DFT results

Calculations on Ge2SiN4 (P21/m) with PBEsol yield a volume of 11.9 Å³ per atom.
Calculations on a SrBaNF(11-20) slab (R3m) (7.7 Å film) with PBE+D4 (remark: doubtful: it includes the strain energy of another functional's geometry) yield a surface energy of 0.75 J/m².
Calculations on TiZrBa2O6 (Fm-3m) with r²SCAN yield a formation energy of -3.51 eV per atom.
With PBE+D3(BJ), we obtain for SnSSe (Cm) a mean spacing of the layers of 5.921 Å.
Calculations on a Sn(100) slab (Imma) (5.8 Å film) with AM05 (remark: doubtful: it includes the strain energy of another functional's geometry) yield a surface energy of 0.35 J/m². In experiments on Sn (I41/amd), the mean surface energy is 0.68 J/m² (polycrystal).
Calculations on NbHf2N3 (Immm) with revPBE yield a density of states within about 0.2 eV of the Fermi level of 0.303 states/eV per atom.
With WC, we obtain for a Pb(001) slab (Fm-3m) (9.8 Å film) (remark: doubtful: it includes the strain energy of another functional's geometry) a surface energy of 0.40 J/m². Measurements on Pb (fcc, Fm-3m) find a mean surface energy of 0.61 J/m² (value for 0 K).
With PBEsol, we obtain for a WSiC2(11-20) slab (P3m1) (4.6 Å film) a surface energy of 2.24 J/m².
Calculations on a Pt2Mo-type Ni2V(001) slab (15.0 Å film) with PBE yield a work function of 4.90 eV.
With PET-MAD-S 1.6 (machine-learned potential), we obtain for neutral antimony on the germanium site (Sb(Ge)) in a sheet of GeSb2Te4 (28-atom cell, from the pure elements) a formation energy of -0.05 eV.
Calculations on Ga3AlP2As2 (Pm) with GFN1-xTB (tight binding) yield a shear modulus (Hill average) of 33.36 GPa, a Young's modulus (Hill average) of 84.73 GPa, an energy of mixing from Al2PAs and Ga2PAs in the Pmn21 structure of -26.86 meV/atom, a Poisson's ratio (Hill average) of 0.270, a Vickers hardness (empirical estimate) of 5.038 GPa and a longitudinal speed of sound in a polycrystal of 5.087 km/s.
With PBEsol, we obtain for an ordered Cd0.5Mg0.5Te(11-20) slab (P3m1) (11.4 Å film) an electron affinity of 3.67 eV.
Calculations on the (110) surface of InBi (F-43m) (12.1 Å film) with WC yield an electron affinity of 3.91 eV.
Calculations on Cd3ZnHfSrSb4 (Pm) with LAK yield a density of states within about 0.4 eV of the Fermi level of 0.309 states/eV per atom.
With r²SCAN, we obtain for the neutral gallium self-interstitial (Ga(i)) in chalcopyrite GaCuS2 (32-atom cell) a largest shift of a host atom of 0.804 Å.
Calculations on the (110) surface of Fe3Al (Fm-3m) (4.0 Å film) with LDA yield a magnetic moment of 1.60 μB per atom.